r2SCAN + T-matrix and Boltzmann transport run on 3C-carborundum, point defect Clᵢ, [defect] = 1×10²⁰ cm⁻³, q = +1, ignoring scattering from mobile carriers (remark: this method missed its lab check on dopants that give free carriers; the defect's scattering is probably a little low; may not be converged in the phonon mesh) finished: phonon heat conductivity at a temperature of 200 K = 361 W/(m·K), phonon heat conductivity at a temperature of 400 K = 186 W/(m·K), phonon heat conductivity at a temperature of 600 K = 130 W/(m·K)